Computed values

Formula & Symmetry & System & Functional & Remark & Result \\
\hline
gaseous CrCp(CO)2(NO) & - & name: dicarbonyl(cyclopentadienyl)(nitrosyl)chromium & ωB97M-V//ωB97X-D3(BJ) & spin-contaminated & Cr 3d character of the added electron's orbital in the geometry-optimised anion 50 %; N 2p character of the added electron's orbital in the geometry-optimised anion 19 %; O 2p character of the added electron's orbital in the geometry-optimised anion 14 %; C 2p character of the added electron's orbital in the geometry-optimised anion 12 %; r_rms of the extra electron's orbital in the relaxed anion 1.8 Å \\
surface reaction HCOOH* → COOH* + H* on the (111) face of rhodium at an initial methylcyclopentadienyl (MeCp) coverage of 1.9 nm⁻² & - & in-plane cell area 1.57 nm² & harmonic transition-state theory on optB88-vdW//rev-vdW-DF2 & the same calculation in rev-vdW-DF2 missed its lab check on clean surfaces' barriers; any barrier to entering the layer is left out & log10 of the reactive uptake coefficient at 300 °C, excluding site blocking by the layer -1.2 \\
shorted MFM stack of RuAl(110)/o-Hf₀.₅Zr₀.₅O₂(001) (Pca21)/RuAl(110) & - & 8 cation planes thick, ordered alloy, CsCl-type RuAl strained to fit the film, abrupt single-domain model, polarization counted from cubic fluorite, with 1/2 O removed and 1/2 F added for each outermost cation at its top interface, polarized toward the top interface, at the interface that the polarization points away from & r²SCAN+rVV10 & not checked against measurements & N_contacts/A for O(film)–Al(electrode) 7.6 per nm²; smallest interatomic separation between film-side O and electrode-side Al 1.83 Å; mean separation of film O and electrode Al atoms in contact across the interface 1.86 Å; N_contacts/A for O(film)–Ru(electrode) 11.4 per nm²; smallest interatomic separation between film-side O and electrode-side Ru 2.14 Å; mean separation of film O and electrode Ru atoms in contact across the interface 2.22 Å \\
β-Si₃N₄(0001) termination carrying 6.0 NH₂ + 6.0 NH per nm² & - & I atom (in I3Si; bonded to Si; one of 3 alike) of the adsorbed product of the step N-H* + SiI4 → N-SiI3* + HI, coverage 0.67 × 10¹⁴ cm⁻² & r²SCAN ΔSCF on r²SCAN+rVV10 geometries & not checked against measurements; the product may have lower forms & ΔBE(I 3d5/2) vs. I bonded to Si in SiI₄(g) -1.93 eV; initial-state contribution to the I 3d5/2 core-level shift relative to I bonded to Si in gas-phase SiI₄ -1.09 eV; screening contribution to the I 3d5/2 binding energy shift with respect to I bound to Si in gaseous SiI₄ -0.84 eV \\
monoclinic hafnium(IV) oxide & P2₁/c & nearest-neighbor Zr(Hf)–La(Hf) pair, charge state -1 & r²SCAN & - & Bader partial charge q on one oxygen atom lying 3.1 Å from the defect center -1.35 e; Bader partial charge q on one hafnium atom lying 3.2 Å from the defect center 2.63 e; Bader partial charge q on one oxygen atom lying 3.4 Å from the defect center -1.35 e; Bader partial charge q on one oxygen atom lying 3.8 Å from the defect center -1.36 e; Bader partial charge q on one oxygen atom lying 3.9 Å from the defect center -1.34 e; Bader partial charge q on one oxygen atom lying 4.1 Å from the defect center -1.36 e \\
a shorted capacitor of wurtzite Al0.67Sc0.33N (0001) between Ti-ended TiN(111) electrodes & - & 8 cation planes thick, ordered alloy with zigzag chains of the rarer cation, rock-salt TiN strained to fit the film, abrupt single-domain model, with Al in place of all the outermost cations at its top interface, at the top electrode & r²SCAN+rVV10 & this method missed its lab check; the electrode is strained by up to 5.6%; includes any change in the interface's bonding & n-type SBH difference between polarization states (away from minus toward the electrode) -1.00 eV; λ_eff -0.038 Å \\
the reaction Cu(iPr-amd)* + H* → Cu* + HiPr-amd* on Al/Cu-terminated θ-CuAl2(101) & - & HiPr-amd: N,N'-diisopropylacetamidine, iPr-amd: N,N'-diisopropylacetamidinate & harmonic transition-state theory on optB88-vdW//rev-vdW-DF2 & the same calculation in rev-vdW-DF2 missed its lab check on barriers & log10 of the forward rate constant in site⁻¹ s⁻¹ at 200 °C and unit coverages -1.5; log10 of the forward rate constant in site⁻¹ s⁻¹ at 300 °C and unit coverages 1.1; log10 of the forward rate constant in site⁻¹ s⁻¹ at 400 °C and unit coverages 3.0; log₁₀(k_−1/s⁻¹), reverse step, per site with θ = 1 for each reacting adsorbate, T = 300 °C 5.0 \\
wurtzite zinc monoxide & P6₃mc & nearest-neighbor N(O)–N(O) pair, charge -1, Cs symmetry, atom: the defect's N with the shorter distance to its nearest Zn, with 4 Zn as neighbours & r²SCAN & - & Einstein frequency along the stiffest axis (all other atoms fixed) 571 cm⁻¹; second-highest vibrational wavenumber from the single-atom partial Hessian (all other atoms frozen) 561 cm⁻¹; Einstein wavenumber along the softest principal axis (all other atoms fixed) 494 cm⁻¹ \\
a-SiO₂ with F at an areal density of 4.1 × 10¹⁴ cm⁻² & - & etch step (*O)SiF3 + *Si-F → *O-*Si + SiF4(g), where the two that stay were already bonded before the step (SiF4 leaving, with a neighbour's F; once the site has reacted with 1 HF), reaction site: Si, initial bonds to F: 1.56, 1.57 and 1.57 Å, to O: 1.61 Å, bond broken: 1.61 Å, cell area: 1.45 nm² & r²SCAN+rVV10 & one edge is a state of the slab's back; one patch of a glass that a learned potential made; one site of one small amorphous model; the surface is metastable, as it has a lower form & E_HOMO (slab, before reaction, vs. vacuum) -8.87 eV; position of the slab's lowest empty level prior to reaction, with the vacuum level set to zero -2.41 eV; highest occupied orbital energy ε_HOMO of the slab relative to E_vac (post-step, any volatile product removed) -8.30 eV; position of the slab's lowest empty electronic level after the step and loss of any gaseous product (vacuum level set to zero) -2.91 eV \\
Ru(0001)-(2×2) with 0.25 ML of O in hcp sites & - & Cl atom (bonded to 3 Ru of the surface; one of 2 alike) of reacted SiMeCl3 (split into CH3ClSi (on O and Ru) and 2 × Cl (on Ru)), coverage 0.99 × 10¹⁴ cm⁻² & r²SCAN on r²SCAN+rVV10 geometries & other products may be lower & ground-state partial charge on Cl from Bader analysis -0.43 e; Bader charge of Cl with the core hole (hole charge included) -0.01 e; number of electrons gained by the adsorbate on core-hole formation from Bader analysis, which overestimates the charge transfer 0.63 \\
2H-aluminium nitride & - & nearest-neighbor Ti(Al)–O(N) pair, charge 0, spin 1, about Cs symmetry, nucleus: Al with 4 N at 1.84 to 1.90 Å, 3.16 Å from the atom with the most spin, mean of 2 alike & HSE & - & e²qQ/h of ²⁷Al -3.58 MHz; electric field gradient asymmetry parameter 0.67; spin-up minus spin-down electron count in the atom's Voronoi cell 0.007 electrons; integrated s spin density inside the atomic PAW sphere 0.003 electrons; p-orbital spin population in the atom's PAW sphere 0.003 electrons \\
Mg migration along the Σ9 (221)[11̄0] symmetrical tilt grain boundary in fcc Cu & - & - & r²SCAN & this method missed its lab check; may depend on the cell's width & migration activation energy Em of interstitial(cy) Mg parallel to [11̄0] 0.59 eV; migration activation energy Em of interstitial(cy) Mg parallel to [114̄] 0.87 eV \\
neutral aqueous hydrolysis of SiF₃–OSi(OH)₃ (a cluster mimicking SiO₂) at the Si–O bond & - & in neat water with 6 additional explicit waters, associative route & ωB97M-V/C-PCM//B3LYP-D4 & this method missed its lab check & ΔG of the product complex vs. separated reactants (25 °C) 12.5 kJ mol⁻¹ \\
a-Ga-Sn-Zn-O (Ga:Sn:Zn = 1:2:4) containing an H_i defect & - & site-averaged value & HISS & a learned potential made the glass; leaves out levels buried in the valence band, so may be too shallow & filled Kohn-Sham level of H relative to the conduction band minimum, charge -1 -2.85 eV \\
CaO in the rock-salt structure with Zn occupying 8 of the 16 Ca sites in the cell & - & one special quasirandom structure, stress-free, space group P1, pseudo-cubic axes ordered a ≤ b ≤ c & DFT-LDA & the same calculation in PBEsol on the r2SCAN+rVV10 structure missed its lab check & a-axis high-frequency permittivity ε∞ 4.50; b-axis optical permittivity 4.44; electronic (ion-clamped) permittivity along c 4.43 \\
HF₂⁻-induced Si–Si cleavage of Si(OH)₃-SiF₃ in water (cluster model for Si) & - & microsolvated by 3 extra waters, 1 mol/L etchant, associative route & ωB97M-V/C-PCM//B3LYP-D4 & this method missed its lab check; the change with temperature is unreliable & per-bond log10 TST rate (rate in s⁻¹) for 1 M etchant at T = 80 °C 7.9 \\
Al₂O₃ on (001) silicon & - & O atom (bonded to 3 Al at 1.72 to 2.02 Å; 2.4 Å from the defect's centre; 2.3 Å into the amorphous Al2O3 from the interface) at an O vacancy (charge 0; 3.8 Å into the amorphous Al2O3 from the interface) in a stack & HSE06 ΔSCF & atoms' shifts narrowly missed their lab check; one small model of the interface; includes a wider rearrangement of the stack & O 1s binding energy shift relative to the average inside the defect-free amorphous Al₂O₃ -0.99 eV \\
gas-phase dissociative ionization e⁻ + Hf(OMe)3(OSiMe3) → Hf(OMe)2(OSiMe3)⁺ (rearranged) + OCH3 + 2 e⁻ & - & - & r²SCAN-D4//ωB97X-D3(BJ) & not checked against measurements & thermodynamic threshold (T = 0 K) 10.51 eV \\
aqueous-phase ligand exchange equilibrium [In(C₃H₄N₂)₂(H₂O)₄]³⁺ + C₃H₄N₂ ⇄ [In(C₃H₄N₂)₃(H₂O)₃]³⁺ + H₂O & - & ligand, in any protonation state: imidazole & ωB97M-V/SMD//B3LYP-D4 with no outer waters & this method missed its lab check; the method's mean absolute error on like measurements is 9.3 log units & decadic logarithm of the complexation constant at 25 °C 5.7; standard Gibbs energy of reaction (ΔrG°) at 25 °C -32.3 kJ mol⁻¹ \\
amorphous Si₄O₅N₂ with one added Ag atom & - & averaged over cells with only the lowest-energy site of each counted & DD-PBE0 on r²SCAN geometries & not checked against measurements; a learned potential made the glass; charge or spin leaves the guest in some cells & transition level ε(1+/2+) measured from the VBM 0.78 eV; transition level ε(0/1+) measured from the VBM 4.28 eV; acceptor ionization energy (1-/0) 4.68 eV \\
the gas-phase protolysis RuCl4 + (CH3)2NNH2 → Ru(CH3N(CH3)NH)Cl3 + HCl & - & - & transition-state theory with Eckart tunneling on PW6B95-D3(BJ)//ωB97X-D3(BJ) & the same calculation in ωB97M-V missed its lab check on rates; in ωB97M-V at 300 °C it's limited by collisions, so only an upper bound; a ground state's spin is unsure; overstated, as the saddle lies below the reactants & decadic logarithm of the reaction rate constant in cm³ per molecule per second at 100 °C in the high-pressure limit -9.5; decadic logarithm of the reaction rate constant in cm³ per molecule per second at 200 °C in the high-pressure limit -9.7; decadic logarithm of the reaction rate constant in cm³ per molecule per second at 300 °C in the high-pressure limit -10.3; decadic logarithm of the reaction rate constant in cm³ per molecule per second at 400 °C in the high-pressure limit -10.9 \\
rutile GeO2 & P42/mnm & Cl migration by the vacancy mechanism, path: the lowest for long-range travel, on O's site, paired with a vacancy of O, charge +1 & r²SCAN & not checked against measurements & lowest eigenvalue of the saddle-point elastic dipole tensor relative to the orientation-averaged ground state (positive for lattice expansion) 15.4 eV; ΔP2 (ΔP1 ≤ ΔP2 ≤ ΔP3), principal values of the saddle-point elastic dipole minus the orientation-averaged ground-state dipole, positive = expansive 22.1 eV; highest principal value of the activation elastic dipole tensor (saddle point minus orientation-averaged ground state, positive for expansion) 29.8 eV \\
V_O near the a-HfO₂/1L-WS₂ interface & - & distance to interface 2 = 6.1 Å, in a-HfO₂, Hf coordination number 3 & r²SCAN+rVV10 & one site in one model; one charge is only metastable; a nearby site is lower; a lower state of another sort isn't counted; not converged with the cell's size; a lower structure may be missing; the same calculation in HSE06 missed its lab check & E(+2/+1) − Ev, 1L-WS₂ 2.92 eV; E(+2/0) − Ev, 1L-WS₂ 2.65 eV \\
zinc blende GaN co-doped with 16.7% Be and 16.7% Ti on the cation sites & - & fully relaxed, single Ga₃₂Be₈Ti₈N₄₈ SQS & GGA-PBEsol & not checked against measurements & total energy relative to the wurtzite structure 3.8 meV per formula unit \\
gallium zinc oxide (amorphous, 5 Ga per 1 Zn) & - & O atom (of a hydroxyl; neighbours Ga at 1.96 Å (which has 4 O), Ga at 2.04 Å (5 O); H at 0.966 Å; 0.97 Å from the defect) at interstitial H (charge -1; as a hydroxyl; nearest metals Ga at 2.5 Å, Zn at 2.5 Å, Ga at 2.6 Å, Ga at 2.7 Å and Ga at 2.9 Å) & HSE06 ΔSCF on r²SCAN geometries & a learned potential made the glass; metals trap two of the electrons; without the cell's charged background, about 0.2 eV higher per unit of positive charge & O 1s core-level binding energy shift relative to the O average in the defect-free film -0.03 eV \\
La₂Si₂O₇ glass & - & reaction La-O + CH3OH → La-OCH3 + H-O of one molecule with one La-O bond, for one 2.74 Å La–O linkage taken as typical, its attacked La having 7 bonds to O and its outgoing O bridging 4 La at 94°, 105° and 133° to the linkage & r²SCAN+rVV10 & barely checked against measurements; a learned potential made the glass; other bonds change too; probably about 0.2 eV too low, to judge by coupled cluster on molecules; the search is unsure in glasses with a metal & transition-state energy relative to the gas-phase molecule and pristine glass 1.64 eV; activation energy Ea from the lowest-energy pre-reaction state at the bond 0.22 eV \\
aluminium & Fm3̄m & random substitution of aluminum by silver, 12.0 defects per 100 lattice sites & GGA-PBEsol & - & density 3.75 g/cm³; volumetric strain with respect to the ideal crystal with an equal number of sites (error bar of at least 0.5 percentage points) 0.3 % \\
*SiClI₂ → *SiClI + *I on Mo₅Si₃(110) (Si-terminated) & - & - & harmonic transition-state theory on r²SCAN+rVV10//rev-vdW-DF2 & the same calculation in rev-vdW-DF2 missed its lab check on barriers; further bonds break past the saddle & log₁₀ of the forward rate constant kf (s⁻¹) at 200 °C 10.8; log₁₀ of the forward rate constant kf (s⁻¹) at 300 °C 11.1; log₁₀ of the forward rate constant kf (s⁻¹) at 400 °C 11.4; log₁₀(k_−1/s⁻¹), reverse step, per site with θ = 1 for each reacting adsorbate, T = 300 °C 0.7 \\
HfO2 on Si(001) & - & O atom (bonded to 3 Hf at 2.01 to 2.25 Å; 0.4 Å from the defect's centre; 5.1 Å into the amorphous HfO2 from the interface) at an O vacancy (charge +2; 5.3 Å into the amorphous HfO2 from the interface) in a stack & PBEsol ΔSCF on HSE06 geometries & atoms' shifts narrowly missed their lab check; one small model of the interface; includes a wider rearrangement of the stack; atoms move off their sites; the defect has rebonded away from its first site & final-state component of the O 1s CLS vs. the same atom in the defect-free cell -0.02 eV \\
indium gallium oxide (amorphous, 1 In per 2 Ga) & - & O atom (of those within 4 Å) whose 1s level changes most at an O vacancy (charge 0) & r²SCAN with a full core hole & such values missed their lab check; a learned potential made the glass; some sites may ionize in a larger cell; some sites include a lasting rearrangement of the glass & O K-edge XANES onset at 0.25 Mb (mean of the 3 sites with 2 In and 2 Ga nearest neighbours, broadened by 1 eV, energy scale aligned to the measured ZnO peak) 531.71 eV; O K-edge XANES onset at 0.25 Mb (mean of the 14 sites with 1 In and 2 Ga nearest neighbours, broadened by 1 eV, energy scale aligned to the measured ZnO peak) 532.21 eV; O K-edge XAS centroid (528–548 eV, 1 eV broadening, calibrated to the measured ZnO peak, averaged over 33 sites) 538.65 eV; lowest O K-edge XAS centroid among 33 sites (528–548 eV window, 1 eV broadening, aligned to the experimental peak of ZnO) 538.18 eV; spectral centre of mass of the O K-edge absorption (528 to 548 eV, 1 eV smearing, calibrated using the measured peak of ZnO, maximum among 33 sites) 539.16 eV; O K-edge centroid scatter (1σ, 33 sites) 0.29 eV \\
a-Al₂O₃ with OH coverage of 7.2 nm⁻² & - & surface O atom (bonded to Al, and to W of the adsorbate; 0.5 Å below the adsorbate-free surface's top heavy atom) beside the adsorbed product of the step O-H* + WF6 → O-WF5* + HF, coverage 0.90 × 10¹⁴ cm⁻² & r²SCAN+rVV10 & one small patch, and a learned potential made the glass; the surface is metastable, as it has a lower form; the product may have lower forms & length of the O–Al bond 1.89 Å; length of the O-W bond to the adsorbed species 1.77 Å \\
4H-SiC & P63mc & Al on Si's site next to Cl on C's site, 4H polytype, charge -1, spin 1/2, on the hexagonal site of C and the quasi-cubic site of Si, about C1 symmetry, nucleus: Si with 3 C at 1.83 to 1.84 Å, 1 Cl at 2.47 Å and 1 Si at 2.63 Å, with the most spin & DD-PBE0 on HSE06 geometries & - & spin-up minus spin-down electron count in the atom's Voronoi cell 0.310 electrons \\